ωB97M-V//ωB97X-D3(BJ) gives the gas-phase ion-pair formation e⁻ + As(NH2)(OtBu)2 → As(OtBu)2⁺ + NH2⁻ + e⁻ (remark: not checked against measurements) a thermochemical threshold energy at 0 K of 8.79 eV.